Simulation summary

[r2SCAN] ordered Sn0.25Ge0.75 (space group P-4m2, tetragonal): work of adhesion to Zn(0001) by r2SCAN = 0.76 J/m², wetting ratio with Zn(0001) by r2SCAN = 0.982
[r2SCAN] ZrMoP (space group P-62m, hexagonal): work of adhesion to Zn(0001) by r2SCAN = 2.05 J/m², wetting ratio with Zn(0001) by r2SCAN = 2.639